Calculated properties

With DFT (PBEsol), we obtain for MoWNb2 (#65) a computed band gap of 0.0 eV.

Calculations on the (10-10) face of dinickel germanide (Ni2Ge) (#194) (7.0 Å thick layer) with DFT (PBE) yield a mean distance to the nearest neighbour of 2.375 Å, a distance between the film's outermost nuclei of 5.840 Å and a shortest distance between two atoms of 2.260 Å.

With LDA+U, we obtain for the (100) surface of SbVO4 (I-4m2) (3.9 Å film) an ionization potential of 6.9 eV.

With DFT (PBEsol), we obtain for GaAlPAs (#8) (remark: doubtful) a static dielectric constant of 12.

Calculations on In3GaP4 (P-43m) with MACE-MPA-0 (machine-learned potential) yield a volume of 25 Å³ per atom.

With r2SCAN meta-GGA, we obtain for the (010) surface of NbWMo (Fmm2) (9.0 Å film) a mean distance to the nearest neighbour of 2.719 Å, a distance between the film's outermost nuclei of 6.873 Å and a shortest distance between two atoms of 2.683 Å.

Calculations on a neutral N vacancy (site 8 of 8) in SnGe3Si2N8 (Pm) (28-atom cell) with r2SCAN meta-GGA (remark: doubtful) yield a net spin moment of the cell of 0.417 μB and a largest spin moment on one atom of 0.027 μB.

With DFT (PBEsol), we obtain for CaPbSnHfO6 (Pmm2) a hole mass (harmonic mean over directions) of 0.726 m_e.